Calculated properties

The (F(O)–C(Al)) defect complex in sapphire (Al₂O₃) (charge +3, spin 1/2, about C1 symmetry, nucleus: C with 3 O at 1.29 to 1.30 Å, part of the defect, 2.85 Å from the atom with the most spin) was studied in r2SCAN on HSE06 geometries, where its net unpaired spin inside the atomic Voronoi polyhedron equals 0.000 electrons.
Within optB86b-vdW on r2SCAN geometries, In(C) in MoC (#187) (remark: not checked against measurements) is found to have a dissolution energy of In with bulk In and diamond as reference states of 9.13 eV.
Within LAK ΔSCF on r2SCAN geometries, an O atom (of a hydroxyl; neighbours In at 2.12 Å (which has 5 O), In at 2.19 Å (6 O); H at 0.988 Å; 0.99 Å from the defect) at interstitial H (charge +1; as a hydroxyl; nearest metals In at 2.5 Å, In at 2.6 Å, In at 2.7 Å, In at 2.8 Å and In at 3.0 Å) in In₂O₃ with an amorphous structure (remark: a learned potential made the glass; without the cell's charged background, about 0.2 eV higher per unit of positive charge) is found to have an O 1s XPS binding energy shift vs. the mean over O atoms in the defect-free film of 1.51 eV.
The etch step (*N)2(*NH)Hf(NH2) + HF(g) → (*N)2(*NH)HfF + NH3(g) (HF replacing NH2; Hf in place of the reacting Si atom; the site also has a dative bond to *NH) on β-Si₃N₄(0001) surface with 6.0 NH₂ groups and 6.0 NH groups per nm² (1.50 nm² surface cell) was studied in r2SCAN+rVV10, where its change in supercell dipole along the outward surface normal, from the pre-reaction surface to the post-reaction surface free of gaseous products equals -0.22 e Å.